Simulation summary

r2SCAN ΔSCF on r2SCAN+rVV10 geometries run on α-cristobalite SiO2(101) with 4.9 single silanols per nm², N atom (in C4H12N2Sb; bonded to 2 C and Sb; one of 2 alike) of the adsorbed product of the step O-H* + Sb(NMe2)3 → O-Sb(NMe2)2* + HNMe2, coverage 0.61 per nm² (remark: not checked against measurements; the product may have lower forms) finished: initial-state part of the N 1s shift (relative to N bonded to 2 C and Sb in gaseous Sb(NMe2)3) = 1.12 eV